Calculated properties

| formula | symmetry | case | method | remark | energy of substitution [eV] |
|---|---|---|---|---|---|
| Y4SeS2 | R-3m | bromine on the sulfur site (BrS), 1 in every 8 substituted | BEEF-vdW | doubtful: it includes the strain energy of another functional's geometry | 2.3 |
| Sc5Si2Te | Fmmm | iodine on the tellurium site (ITe), 1 in every 4 substituted | PET-OMAD-S (machine-learned potential) | - | 1.1 |
| Ca2Pd3AuSi4 | P-4m2 | indium on the gold site (InAu), 1 in every 4 substituted | HSE06 | - | 0.8 |
| HfZrN2 | Pmmn | W substituting for Hf, 1 in 8 | r2SCAN | doubtful | 3.5 |
| hexagonal TaB2 | - | bromine on the boron site (BrB), 1 in every 16 substituted | r2SCAN | - | 8.8 |
| CaScPt2Ga2 | P-3m1 | niobium on the scandium site (NbSc), 1 in every 6 substituted | HSE06 | - | 1.6 |
| Y4GaTeSe2 | P2/m | tin on the gallium site (SnGa), 1 in every 4 substituted | LDA | doubtful: it includes the strain energy of another functional's geometry | -0.2 |
| HgZn2SSe2 | Pm | gallium on the zinc site (GaZn) (site 2 of 4), 1 in every 8 substituted | PET-MAD-S 1.6 (machine-learned potential) | - | 0.6 |